Computed values

We ran rVV10 on C2H7N3Se2 (P-1) (remark: without LO-TO splitting) and found that its highest Γ-point phonon frequency is 3144 cm-1.